DFT results

ordered Zn0.75Cd0.25S0.25Se0.5Te0.25 (P1), uniaxial [001] strain of +1.6% by r2SCAN0 -> calculated minimum direct band gap 2.878 eV
Y3AgZn2 (P4/mmm) by MACE-MPA-0 (machine-learned potential) -> E_f -0.37 eV atom⁻¹
BaOs2O6 (P-31m) by BEEF-vdW -> E_f -1.49 eV atom⁻¹
TiPtCu4 (F-43m) by r²SCAN -> atomic volume 12.6 A^3/atom